First-principles data

- Mo₄VW₃ (space group Pmmm, No. 47): r2SCAN unscreened plasma energy of the conduction electrons 7.34 eV, minimum principal-axis bare plasma energy ħω_p,min 7.27 eV, lowest-energy plasmon 15.69 eV, negative of the ratio of the real to the imaginary part of the permittivity at 633 nm 0.03, solar absorptance at zero transmittance 36 %, daylight transmittance of a 10 nm film 17 %
- Pd4SbP (space group Cmc21): r2SCAN unscreened plasma energy of the conduction electrons 3.77 eV, minimum principal-axis bare plasma energy ħω_p,min 3.54 eV, lowest-energy plasmon 17.28 eV, negative of the ratio of the real to the imaginary part of the permittivity at 633 nm 0.20, solar absorptance at zero transmittance 40 %, daylight transmittance of a 10 nm film 25 %
- Sn₄Sr₃Zn₂ (space group C2/m, No. 12): r2SCAN unscreened plasma energy of the conduction electrons 2.09 eV, minimum principal-axis bare plasma energy ħω_p,min 1.22 eV, lowest-energy plasmon 11.49 eV, solar absorptance at zero transmittance 53 %, daylight transmittance of a 10 nm film 22 %, hyperbolic window width 0.00 eV
- AuInN₂Ti₄ (space group P6̄m2, No. 187): r2SCAN unscreened plasma energy of the conduction electrons 3.25 eV, minimum principal-axis bare plasma energy ħω_p,min 2.45 eV, lowest-energy plasmon 14.30 eV, solar absorptance at zero transmittance 43 %, daylight transmittance of a 10 nm film 23 %, hyperbolic window width 0.00 eV
- HfZn₅Zr₆ (space group Immm, No. 71): r2SCAN unscreened plasma energy of the conduction electrons 2.47 eV, minimum principal-axis bare plasma energy ħω_p,min 2.38 eV, lowest-energy plasmon 15.14 eV, negative of the ratio of the real to the imaginary part of the permittivity at 633 nm 0.13, solar absorptance at zero transmittance 40 %, daylight transmittance of a 10 nm film 25 %
- Al₈Sr₃Zn₃ (space group Immm, No. 71): r2SCAN unscreened plasma energy of the conduction electrons 4.00 eV, minimum principal-axis bare plasma energy ħω_p,min 3.62 eV, lowest-energy plasmon 12.60 eV, negative of the ratio of the real to the imaginary part of the permittivity at 633 nm 0.21, solar absorptance at zero transmittance 35 %, daylight transmittance of a 10 nm film 16 %
- Ni₃Si₅Zn (space group C2/c, No. 15): r2SCAN unscreened plasma energy of the conduction electrons 5.55 eV, minimum principal-axis bare plasma energy ħω_p,min 5.02 eV, lowest-energy plasmon 19.42 eV, solar absorptance at zero transmittance 42 %, daylight transmittance of a 10 nm film 35 %, hyperbolic window width 0.00 eV
- Pd₂RhSe₆ (space group C2/m, No. 12): r²SCAN+rVV10 unscreened plasma energy of the conduction electrons 2.57 eV, minimum principal-axis bare plasma energy ħω_p,min 1.24 eV, lowest-energy plasmon 20.14 eV, solar absorptance at zero transmittance 48 %, daylight transmittance of a 10 nm film 24 %, hyperbolic window width 0.00 eV